Compound	Space group	System	Functional	Remark	Result
Mg6ZnInGa	P-62c	-	r2SCAN	-	electronic DOS in a window of about ±0.4 eV centered on the Fermi energy 0.360 states/eV per atom; enthalpy of mixing ΔH$_{mix}$ from the P$\bar{6}$2m end members Mg$_6$ZnGa$_2$ and Mg$_6$ZnIn$_2$ 5.233 meV per atom
hexagonal Au$_2$GaSr	P6$_3$/mmc	Cd$_{Au}$, substituted fraction x = 1/16	r2SCAN	-	electronic DOS in a window of about ±0.4 eV centered on the Fermi energy 0.448 states/eV per atom
YAg4Al8	C2/m	-	r2SCAN	-	electronic DOS in a window of about ±0.4 eV centered on the Fermi energy 0.275 states/eV per atom
monoclinic Ge$_8$Ni$_3$Pd$_2$Ru$_3$	Pm	-	r2SCAN+rVV10	-	electronic DOS in a window of about ±0.4 eV centered on the Fermi energy 0.281 states/eV per atom
monoclinic Au$_{10}$CuPd	C2/m	-	mBEEF	-	electronic DOS in a window of about ±0.4 eV centered on the Fermi energy 0.313 states/eV per atom
monoclinic Hf$_2$NaO$_6$Zr	Cm	-	vdW-DF	-	electronic DOS in a window of about ±0.4 eV centered on the Fermi energy 0.275 states/eV per atom
tetragonal B$_2$Mo$_3$	P4/mbm	Cl$_{B}$, substituted fraction x = 1/12	PBEsol	-	electronic DOS in a window of about ±0.4 eV centered on the Fermi energy 0.567 states/eV per atom
rhombohedral AlMg$_3$Zn$_8$	R3m	Ga$_{Al}$, substituted fraction x = 1/4	PBEsol	doubtful	electronic DOS in a window of about ±0.4 eV centered on the Fermi energy 0.271 states/eV per atom
orthorhombic AgCaLaSi$_3$	Fmmm	Ga$_{Si}$ (site 1 of 2), substituted fraction x = 1/12	HSE06	-	electronic DOS in a window of about ±0.4 eV centered on the Fermi energy 0.299 states/eV per atom
tetragonal GaMgPd$_4$Zn$_2$	P4/mmm	-	AM05	-	electronic DOS in a window of about ±0.4 eV centered on the Fermi energy 0.308 states/eV per atom
Mn4CrO8	C2/m	Zn substituting for Mn (site 2 of 3), 1 in 8	r2SCAN	not the ground state	electronic DOS in a window of about ±0.4 eV centered on the Fermi energy 0.118 states/eV per atom; total magnetic moment per cell 31 μB; maximum local spin moment 4.241 μB
tetragonal BCPdY	P4/nmm	-	HSE06	-	electronic DOS in a window of about ±0.4 eV centered on the Fermi energy 0.163 states/eV per atom